crystal  symmetry  method  a [angstrom]  unit-cell edge length c [angstrom]  ρ [g/cm³]  mean distance to the closest neighbouring atom [angstrom]
ZrNbCGe  P-3m1, trigonal  r²SCAN  3.298  13.10  7.233  2.384